Calculated properties

crystal & case & functional & remark & result \\
\hline
a-InGaZnO4 (cooling rate 3 K/ps) & O atom (bonded to 1 In and 2 Ga; 3.18 Å from the defect) at interstitial H (charge +1; as a hydroxyl; nearest metals Ga at 2.3 Å, Ga at 2.6 Å, In at 2.8 Å, In at 3.1 Å and In at 3.1 Å) & r²SCAN & such values missed their lab check; a learned potential made the glass & oxygen-17 quadrupolar coupling C_Q 3.67 MHz; quadrupolar asymmetry 0.32 \\
amorphous multicomponent oxide with In, Ga and Zn cations in a mole ratio of 5:1:6 & O atom (of a hydroxyl; neighbours Zn at 2.03 Å (which has 4 O), In at 2.25 Å (6 O), In at 2.33 Å (6 O); H at 0.971 Å; 0.97 Å from the defect) at interstitial H (charge +1; as a hydroxyl; nearest metals Zn at 2.4 Å, Zn at 2.6 Å, In at 2.7 Å, In at 2.9 Å and Zn at 3.0 Å) & HSE06 on r2SCAN geometries & such values missed their lab check; a learned potential made the glass & oxygen-17 quadrupolar coupling C_Q -6.53 MHz; quadrupolar asymmetry 0.10 \\
amorphous Ga-Zn oxide (Ga:Zn = 1:1) & O atom (bonded to 1 Ga and 3 Zn; 3.39 Å from the defect) at interstitial H (charge -1; as H on metal; nearest metals Zn at 1.6 Å, Ga at 2.6 Å, Zn at 2.6 Å, Zn at 3.0 Å and Ga at 3.1 Å) & HSE06 on r2SCAN geometries & such values missed their lab check; a learned potential made the glass; usually not the lowest form at this charge; the sign means little, as η is near 1 & oxygen-17 quadrupolar coupling C_Q 2.44 MHz \\
amorphous multicomponent oxide with In, Ga and Zn cations in a mole ratio of 1:2:1 & O atom (bonded to 3 Ga; 1.70 Å from the defect) at interstitial H (charge -1; as a hydroxyl; nearest metals Ga at 2.5 Å, Ga at 2.6 Å, Ga at 2.6 Å, Ga at 2.6 Å and In at 2.6 Å) & r²SCAN & such values missed their lab check; a learned potential made the glass; metals trap two of the electrons, and in HSE06 such forms are almost never as stable as charge +1 & oxygen-17 quadrupolar coupling C_Q -4.07 MHz; quadrupolar asymmetry 0.85 \\
non-crystalline In-Ga oxide of metal composition In:Ga = 3:1 & O atom (bonded to 3 In; 3.22 Å from the defect) at interstitial H (charge -1; as H on metal; nearest metals In at 1.9 Å, In at 2.0 Å, In at 3.2 Å, In at 3.4 Å and In at 3.5 Å) & HSE06 on r2SCAN geometries & such values missed their lab check; a learned potential made the glass; usually not the lowest form at this charge & oxygen-17 quadrupolar coupling C_Q 5.39 MHz \\
amorphous In-Ga-Zn oxide (In:Ga:Zn = 4:2:3) & O atom (bonded to 1 In, 1 Ga and 2 Zn; 3.16 Å from the defect) at an O vacancy (charge 0; the missing O was bonded to 1 In, 1 Ga and 2 Zn; nearest metals Ga at 1.7 Å, Zn at 1.9 Å, Zn at 2.0 Å, In at 2.9 Å and Ga at 3.2 Å) & HSE06 on r2SCAN geometries & such values missed their lab check; a learned potential made the glass & oxygen-17 quadrupolar coupling C_Q 4.18 MHz \\
amorphous In-Ga-Zn oxide (In:Ga:Zn = 2:1:2) & O atom (bonded to 2 In and 2 Zn; 3.27 Å from the defect) at interstitial H (charge -1; as H on metal; nearest metals Zn at 1.6 Å, Ga at 1.8 Å, In at 3.0 Å, Zn at 3.5 Å and In at 3.5 Å) & HSE06 on r2SCAN geometries & such values missed their lab check; a learned potential made the glass; usually not the lowest form at this charge; includes a lasting rearrangement of the glass & oxygen-17 quadrupolar coupling C_Q -1.23 MHz \\
amorphous In-Zn oxide (In:Zn = 5:1) & O atom (bonded to 3 In; 3.41 Å from the defect) at an O vacancy holding one H (charge +1; as H on metal; the missing O was bonded to 3 In; nearest metals In at 2.1 Å, In at 2.3 Å, In at 2.5 Å, In at 3.1 Å and In at 3.2 Å) & r²SCAN & such values missed their lab check; a learned potential made the glass & oxygen-17 quadrupolar coupling C_Q 3.57 MHz; quadrupolar asymmetry 0.85 \\
Ga2O3 in the amorphous phase & O atom (bonded to 3 Ga at 1.85 to 1.99 Å), non-defective cell, melt-quench realization 4 & HSE06 on r2SCAN geometries & such values missed their lab check; a learned potential made the glass & oxygen-17 quadrupolar coupling C_Q 5.67 MHz \\
amorphous multicomponent oxide with In, Ga and Zn cations in a mole ratio of 2:1:1 & O atom (bonded to 2 In, 1 Ga and 1 Zn; 3.13 Å from the defect) at an O vacancy holding two H (charge 0; as two H on metals; the missing O was bonded to 1 In, 1 Ga and 2 Zn; nearest metals In at 1.9 Å, Ga at 2.0 Å, Zn at 2.1 Å, Zn at 2.2 Å and Zn at 3.6 Å) & r²SCAN & such values missed their lab check; a learned potential made the glass & oxygen-17 quadrupolar coupling C_Q -1.31 MHz; quadrupolar asymmetry 0.88 \\
amorphous multicomponent oxide with In, Ga and Zn cations in a mole ratio of 1:1:2 & O atom (bonded to 2 In and 2 Zn; 3.65 Å from the defect) at an O vacancy (charge 0; the missing O was bonded to 3 In and 1 Zn; nearest metals In at 1.8 Å, Zn at 1.8 Å, In at 2.2 Å, In at 2.9 Å and Zn at 3.7 Å) & r²SCAN & such values missed their lab check; a learned potential made the glass & oxygen-17 quadrupolar coupling C_Q -3.05 MHz; quadrupolar asymmetry 0.38 \\
amorphous In-Zn oxide (In:Zn = 1:3) & O atom (bonded to 3 In and 1 Zn; 3.52 Å from the defect) at an O vacancy (charge +2; the missing O was bonded to 1 In and 3 Zn; nearest metals Zn at 2.1 Å, In at 2.2 Å, Zn at 2.3 Å, Zn at 2.4 Å and In at 3.4 Å) & LAK on r2SCAN geometries & such values missed their lab check; a learned potential made the glass; includes a lasting rearrangement of the glass & oxygen-17 quadrupolar coupling C_Q 2.51 MHz \\
amorphous multicomponent oxide with In, Ga and Zn cations in a mole ratio of 10:1:1 & O atom (bonded to 2 In and 1 Ga; 3.61 Å from the defect) at an O vacancy holding one H (charge -1; as H on metal; the missing O was bonded to 3 In; nearest metals In at 2.1 Å, In at 2.2 Å, In at 2.4 Å, Ga at 2.9 Å and In at 3.5 Å) & LAK on r2SCAN geometries & such values missed their lab check; a learned potential made the glass; it may ionize in a larger cell; metals trap two of the electrons, and in HSE06 such forms are almost never as stable as charge +1; includes a lasting rearrangement of the glass & oxygen-17 quadrupolar coupling C_Q 3.48 MHz \\
amorphous In-Ga oxide (In:Ga = 1:1) & O atom (bonded to 2 In and 1 Ga; 3.17 Å from the defect) at interstitial H (charge +1; as a hydroxyl; nearest metals In at 2.6 Å, Ga at 2.8 Å, In at 2.8 Å, Ga at 3.0 Å and Ga at 3.0 Å) & HSE06 on r2SCAN geometries & such values missed their lab check; a learned potential made the glass & oxygen-17 quadrupolar coupling C_Q 4.58 MHz \\
amorphous multicomponent oxide with In, Ga and Zn cations in a mole ratio of 4:1:1 & O atom (bonded to 3 In and 1 Ga; 2.73 Å from the defect) at an O vacancy (charge +2; the missing O was bonded to 2 In, 1 Ga and 1 Zn; nearest metals Ga at 2.3 Å, In at 2.3 Å, In at 2.5 Å, Zn at 2.7 Å and In at 3.6 Å) & r²SCAN & such values missed their lab check; a learned potential made the glass; includes a lasting rearrangement of the glass & oxygen-17 quadrupolar coupling C_Q 2.64 MHz; quadrupolar asymmetry 0.69 \\
amorphous multicomponent oxide with In, Ga and Zn cations in a mole ratio of 1:4:1 & O atom (bonded to 1 In, 1 Ga and 2 Zn; 3.33 Å from the defect) at an O vacancy (charge 0; the missing O was bonded to 1 In and 1 Ga; nearest metals Ga at 1.6 Å, In at 1.7 Å, Ga at 2.8 Å, Zn at 3.0 Å and Ga at 3.7 Å) & LAK on r2SCAN geometries & such values missed their lab check; a learned potential made the glass & oxygen-17 quadrupolar coupling C_Q -2.57 MHz \\
non-crystalline In-Zn oxide of metal composition In:Zn = 1:1 & O atom (bonded to 4 In; 3.08 Å from the defect) at interstitial H (charge -1; as H on metal; nearest metals In at 2.0 Å, In at 2.0 Å, Zn at 2.8 Å, In at 2.9 Å and In at 3.8 Å) & LAK on r2SCAN geometries & such values missed their lab check; a learned potential made the glass; usually not the lowest form at this charge & oxygen-17 quadrupolar coupling C_Q 1.15 MHz \\
amorphous In-Ga-Zn oxide (In:Ga:Zn = 2:2:1) & O atom (bonded to 2 In, 1 Ga and 1 Zn; 3.64 Å from the defect) at interstitial H (charge +1; as a hydroxyl; nearest metals In at 2.5 Å, In at 2.7 Å, In at 2.7 Å, In at 2.7 Å and Zn at 2.7 Å) & r²SCAN & such values missed their lab check; a learned potential made the glass; includes a lasting rearrangement of the glass & oxygen-17 quadrupolar coupling C_Q -1.53 MHz; quadrupolar asymmetry 0.68 \\
amorphous multicomponent oxide with In, Ga and Zn cations in a mole ratio of 5:1:3 & O atom (bonded to 2 In, 1 Ga and 1 Zn at 1.86 to 2.41 Å), non-defective cell, melt-quench realization 4 & HSE06 on r2SCAN geometries & such values missed their lab check; a learned potential made the glass & oxygen-17 quadrupolar coupling C_Q -3.81 MHz \\
amorphous multicomponent oxide with In, Ga and Zn cations in a mole ratio of 3:1:2 & O atom (bonded to 2 In and 1 Zn; to 3 In and 1 Zn without the defect; 2.63 Å from the defect) at an O vacancy holding one H (charge -1; as H on metal; the missing O was bonded to 2 In and 2 Zn; nearest metals In at 1.3 Å, In at 1.7 Å, In at 2.8 Å, Zn at 3.8 Å and Ga at 3.8 Å) & r²SCAN & such values missed their lab check; a learned potential made the glass; metals trap two of the electrons, and in HSE06 such forms are almost never as stable as charge +1 & oxygen-17 quadrupolar coupling C_Q 5.29 MHz; quadrupolar asymmetry 0.42 \\
amorphous In-Ga-Zn oxide (In:Ga:Zn = 1:3:2) & O atom (bonded to 1 Ga and 2 Zn at 1.85 to 1.94 Å), defect-free, quenched sample 3 & HSE06 on r2SCAN geometries & such values missed their lab check; a learned potential made the glass & oxygen-17 quadrupolar coupling C_Q 5.15 MHz \\
non-crystalline Ga-Zn oxide of metal composition Ga:Zn = 2:1 & O atom (bonded to 3 Ga; 3.64 Å from the defect) at interstitial H (charge -1; as a hydroxyl; nearest metals Ga at 2.4 Å, Ga at 2.4 Å, Ga at 2.5 Å, Ga at 2.5 Å and Ga at 2.6 Å) & HSE06 on r2SCAN geometries & such values missed their lab check; a learned potential made the glass; metals trap two of the electrons, and in HSE06 such forms are almost never as stable as charge +1; the sign means little, as η is near 1 & oxygen-17 quadrupolar coupling C_Q -5.00 MHz \\
amorphous multicomponent oxide with In, Ga and Zn cations in a mole ratio of 1:3:6 & O atom (bonded to 4 Zn; 3.04 Å from the defect) at an O vacancy (charge 0; the missing O was bonded to 1 In, 2 Ga and 1 Zn; nearest metals Ga at 1.6 Å, Ga at 1.7 Å, Zn at 1.8 Å, In at 2.8 Å and Ga at 3.2 Å) & r²SCAN & such values missed their lab check; a learned potential made the glass & oxygen-17 quadrupolar coupling C_Q -1.26 MHz; quadrupolar asymmetry 0.30 \\
amorphous multicomponent oxide with In, Ga and Zn cations in a mole ratio of 3:1:1 & O atom (bonded to 2 In and 2 Zn; 3.92 Å from the defect) at interstitial H (charge +1; as a hydroxyl; nearest metals Zn at 2.4 Å, In at 2.6 Å, Ga at 2.7 Å, In at 3.1 Å and In at 3.1 Å) & r²SCAN & such values missed their lab check; a learned potential made the glass & oxygen-17 quadrupolar coupling C_Q 2.20 MHz; quadrupolar asymmetry 0.70 \\